- La4SnSbO (Cmcm): r²SCAN+rVV10 field gradient Vzz (O) 0.27 ×10²¹ V/m², field gradient's asymmetry (O) 0.47, quadrupole coupling size (O) 0.165 MHz, highest NQR line (O) 0.047 MHz
- La4RhGe (C2/c): r²SCAN field gradient Vzz (Rh) 18.3 ×10²¹ V/m², field gradient's asymmetry (Rh) 0.30, field gradient Vzz (Ge) 7.01 ×10²¹ V/m², field gradient's asymmetry (Ge) 0.24, quadrupole coupling size (Ge) 33.2 MHz, highest NQR line (Ge) 5.51 MHz
- La2Ni3RhSi4 (#115): r²SCAN field gradient Vzz (La) 3.04 ×10²¹ V/m², field gradient's asymmetry (La) 0.67, quadrupole coupling size (La) 15.2 MHz, highest NQR line (La) 3.09 MHz, field gradient Vzz (Rh) -3.44 ×10²¹ V/m², field gradient's asymmetry (Rh) 0.00
- Y2MnIr4Ga3 (P-4m2): r²SCAN field gradient Vzz (Y) -0.63 ×10²¹ V/m², field gradient's asymmetry (Y) 0.82, field gradient Vzz (Mn) 0.65 ×10²¹ V/m², field gradient's asymmetry (Mn) 0.00, quadrupole coupling size (Mn) 5.20 MHz, highest NQR line (Mn) 1.56 MHz
- LaAgP2Se6 (#163): r²SCAN+rVV10 field gradient Vzz (P) -0.167 ×10²¹ V/m², field gradient's asymmetry (P) 0.00, field gradient Vzz (Se) 44.7 ×10²¹ V/m², field gradient's asymmetry (Se) 0.18
- Sr2CaAl2Sb4 (#12): r²SCAN+rVV10 field gradient Vzz (Sr) 1.05 ×10²¹ V/m², field gradient's asymmetry (Sr) 0.25, quadrupole coupling size (Sr) 7.73 MHz, highest NQR line (Sr) 1.28 MHz, field gradient Vzz (Ca) 2.59 ×10²¹ V/m², field gradient's asymmetry (Ca) 0.11
- YCuAu4Ga2 (R-3m): r²SCAN field gradient Vzz (Y) 1.32 ×10²¹ V/m², field gradient's asymmetry (Y) 0.00, field gradient Vzz (Cu) 1.35 ×10²¹ V/m², field gradient's asymmetry (Cu) 0.00, quadrupole coupling size (Cu) 7.19 MHz, highest NQR line (Cu) 3.60 MHz
- Ra2LuPuO6 (#225): r²SCAN+U field gradient Vzz (O) 1.66 ×10²¹ V/m², field gradient's asymmetry (O) 0.00, quadrupole coupling size (O) 1.03 MHz, highest NQR line (O) 0.308 MHz
- Ta3WMn4 (#47): r²SCAN field gradient Vzz (W) -2.64 ×10²¹ V/m², field gradient's asymmetry (W) 0.73
- ZnGa3Al12 (#123): r²SCAN field gradient Vzz (Zn) -0.28 ×10²¹ V/m², field gradient's asymmetry (Zn) 0.00, quadrupole coupling size (Zn) 0.839 MHz, highest NQR line (Zn) 0.252 MHz
- C17H16N2 (#80): r²SCAN+rVV10 field gradient Vzz (N) -8.50 ×10²¹ V/m², field gradient's asymmetry (N) 0.34, quadrupole coupling size (N) 4.20 MHz, highest NQR line (N) 3.51 MHz
- Li3Y3ZrSe8 (#166): r²SCAN field gradient Vzz (Zr) -0.53 ×10²¹ V/m², field gradient's asymmetry (Zr) 0.00, quadrupole coupling size (Zr) 2.24 MHz, highest NQR line (Zr) 0.672 MHz